First-principles data

compound & symmetry & case & theory & result \\
\hline
sudovikovite (PtSe2) & - & Ir incorporated on the Pt sublattice (Ir_Pt), 1 in every 18 substituted & r2SCAN+rVV10 & substitution energy -0.01 eV \\
ZrPtCuAl & F-43m & (110)-oriented surface, 6.7 Å slab & DFT-PBEsol & average DOS within approximately ±0.2 eV of the Fermi level 0.690 states/eV per atom \\
AlB2-type HfB2 & P6/mmm & Al substituting for Hf, 25% Al & DFT (r2SCAN) & a-axis lattice constant 3.086 Å; cell length c 3.496 Å; average nearest-neighbor distance at the 12-coordinate dopant site 2.489 Å; relative variation of the volume per atom -2.718 % \\
Sc4In3N7 & R3 & - & rev-vdW-DF2 & calculated widest DOS gap near the Fermi level EF 1.793 eV; calculated occupied-unoccupied gap 1.793 eV \\